Formula	Space group	Case	Functional	Remark	Result	experiment
TiAl₅	Cmmm	neutral vacant aluminum site (Va_Al) (site 1 of 3), 36-atom cell	HISS	-	density of electronic states g(E) within roughly 0.4 eV on either side of the Fermi level 0.451 states/eV per atom	-
MnTe₂ (manganese ditelluride)	Cmcm	-	DFT-LDA	-	density of electronic states g(E) within roughly 0.4 eV on either side of the Fermi level 0.474 states/eV per atom; highest spin moment of any atom 2.969 μB	MnTe2 (cubic, Pa-3): ordered moment = 5 μB (for Mn, 4.2 K)
HfZr₂Ti₂N₅	I4mm	-	DFT (r2SCAN)	-	density of electronic states g(E) within roughly 0.4 eV on either side of the Fermi level 0.399 states/eV per atom	-
Ti₅TaRu₆	Immm	neutral ruthenium on the titanium site (Ru_Ti) (site 1 of 3), 24-atom cell	TM	-	density of electronic states g(E) within roughly 0.4 eV on either side of the Fermi level 0.543 states/eV per atom	-
Sr₂TiTaO₆	Fm-3m	neutral titanium on the tantalum site (Ti_Ta), 40-atom cell	DFT (r2SCAN)	-	density of electronic states g(E) within roughly 0.4 eV on either side of the Fermi level 0.198 states/eV per atom	-
Ba₂Ir₃O₈	C2/m	-	DFT (r2SCAN)	doubtful: the average over energy may be far from the value at the Fermi level itself, and can even change the other way	density of electronic states g(E) within roughly 0.4 eV on either side of the Fermi level 0.439 states/eV per atom	-
HfZrTaS6	P3m1	Cr substituting for Ta, 1 in 4	DFT (r2SCAN)	-	density of electronic states g(E) within roughly 0.4 eV on either side of the Fermi level 0.223 states/eV per atom; electron spin polarization in an energy window around E_F 9.44 %; highest spin moment of any atom 2.937 μB	-
ZnAl₅S₈	I-4m2	-	hybrid DFT (HSE06)	-	density of electronic states g(E) within roughly 0.4 eV on either side of the Fermi level 0.152 states/eV per atom	-
Zr₆FeSi₂	P31m	lead-on-silicon substitution (Pb_Si), 1 in 6	r2SCAN+SOC	-	density of electronic states g(E) within roughly 0.4 eV on either side of the Fermi level 0.998 states/eV per atom	-
Hf₄Bi₂SbP	P-3m1	silver-on-antimony substitution (Ag_Sb), 1 in 4	DFT (PBEsol)	-	density of electronic states g(E) within roughly 0.4 eV on either side of the Fermi level 0.431 states/eV per atom	-
NbMo₂CrC₂	P3m1	zirconium-on-niobium substitution (Zr_Nb), 1 in 4	DFT (r2SCAN)	doubtful: the average over energy may be far from the value at the Fermi level itself, and can even change the other way	density of electronic states g(E) within roughly 0.4 eV on either side of the Fermi level 0.552 states/eV per atom	-
Nb₂AlC MAX phase	-	beryllium-on-aluminum substitution (Be_Al), 1 in 8	hybrid DFT (HSE06)	-	density of electronic states g(E) within roughly 0.4 eV on either side of the Fermi level 0.294 states/eV per atom	-